tetragonal Hf2SnGeO8 (space group I-4m2), applied [110]–[001] shear of +2.25% by vdW-DF2 -> electron band mass 0.44 m_e